First-principles data

Compound  Case  Functional  Remark  Total Bader charge of the atoms that came from the gas (at the transition state) [e]  Total Bader charge of the atoms that came from the gas (with the products adsorbed) [e]
clean (110)-oriented InP surface  reaction Bi(CH3)3(g) → Bi(CH3)2* + CH3* (dissociative adsorption; Bi(CH3)2 goes to the P atom and CH3 to the In atom) at two bonded surface atoms (bare In and bare P), 1.47 nm² supercell  r2SCAN+rVV10  charges from the smooth valence density  0.13  -0.04